Simulation summary

With r²SCAN, we obtain for CaGa2 (No. 194) a density of 4.73 g/cm³, an energy above competing phases of -36 meV/atom, a cohesive energy of 3.19 eV/atom and a states at Fermi level of 0.09 per eV per atom.

With r²SCAN+rVV10, we obtain for Li2TiS3 (No. 12) a density of 2.70 g/cm³, an energy above competing phases of -40 meV/atom and a cohesive energy of 4.46 eV/atom.

Calculations on KCuF4 (No. 140) with r²SCAN yield a formation energy of -2.16 eV per atom.

With r²SCAN+U+rVV10, we obtain for BaMnO2 (Pna21) a calculated band gap of 1.98 eV.

Calculations on CuAlGeS4 (No. 82) with HSE06 yield a calculated band gap of 2.97 eV.

Calculations on Rb2PO3F (Pnma) with r²SCAN yield a density of 3.52 g/cm³, an energy above competing phases of -32 meV/atom and a cohesive energy of 4.64 eV/atom.

With r²SCAN, we obtain for BeBP2 (No. 122) a density of 2.55 g/cm³, an energy above competing phases of 240 meV/atom, a cohesive energy of 4.37 eV/atom and a states at Fermi level of 0.42 per eV per atom.

With r²SCAN+U, we obtain for Li2Cr3NbO8 (No. 186) a density of 4.59 g/cm³ and an energy above competing phases of 4 meV/atom.